{"compound": "the gas-phase addition OsO4 + NH3 → OsO3(NH2)(OH)", "method": "ωB97X-D3(BJ)", "net charge on the Os atom in reactant 1 by Hirshfeld partitioning [e]": 0.97, "d(H–N) of the reacting bond in the second reactant [Å]": 1.01, "Mayer bond order of the second reactant's reacting hydrogen–nitrogen bond": 1.00}